DFT results

According to harmonic transition-state theory on r²SCAN+rVV10//rev-vdW-DF2, the splitting of surface-bound MoO(NH$_{3}$)Cl$_{4}$ into surface-bound MoO(NH$_{2}$)Cl$_{4}$ and one hydrogen adatom on the (001) face of beta-Mo$_{2}$N terminated by molybdenum and nitrogen (remark: the same calculation in rev-vdW-DF2 missed its lab check on barriers; a much lower path may exist) has a log₁₀ of the forward rate constant k$_{f}$ (s⁻¹) at 200 °C of -8.7, a log₁₀ of the forward rate constant k$_{f}$ (s⁻¹) at 300 °C of -5.2 and a log₁₀ of the forward rate constant k$_{f}$ (s⁻¹) at 400 °C of -2.8. At the harmonic transition-state theory on optB88-vdW//rev-vdW-DF2 level, the reaction Sc(CH3CH(CH2)CH3)Cp2* → Sc(CH3C(CH2)CH3)Cp2* + H* on Al/Sc-terminated Al3Sc(111) (remark: the same calculation in rev-vdW-DF2 missed its lab check on barriers; a pose with a barely broken bond is lower) shows a log₁₀ of the forward rate constant k$_{f}$ (s⁻¹) at 200 °C of 9.1, a log₁₀ of the forward rate constant k$_{f}$ (s⁻¹) at 300 °C of 10.0 and a log₁₀ of the forward rate constant k$_{f}$ (s⁻¹) at 400 °C of 10.6.